Calculated properties

At the PBEsol level, Rh3Ca2As (space group R-3m) (ε_biax = +1% in the (0001) plane) shows a lowest optical-branch frequency at the BZ center (negative for an imaginary mode) of 95.97 cm-1.

At the WC level, Hg5MgS3Se3 (space group P3m1) shows a calculated band gap E_g of 0.0 eV.

At the PET-OMat-S (machine-learned potential) level, Zn3Ni3Ge (space group R-3m) shows a bulk elastic modulus of 128 GPa.

At the MACE-MPA-0 (machine-learned potential) level, GaNaH4 (space group F-43m) shows an E_f of -0.1 eV/atom.